Task: estimate the r²SCAN+rVV10 result for CsMnP (No. 129) (evaluated at temperature T = 600 K).
Answer: median velocity of phonons carrying heat along the best-conducting direction 1.3 km/s and median relaxation time τ of the heat carriers in the direction of maximum thermal conductivity 7.7 ps

Task: estimate the r²SCAN+rVV10 result for Ta2Sb2S7 (No. 44) (evaluated at temperature T = 300 K).
Answer: median speed of heat-carrying phonons along the lowest-κ direction 1.4 km/s and τ_median of heat carriers along the axis of smallest κ 65 ps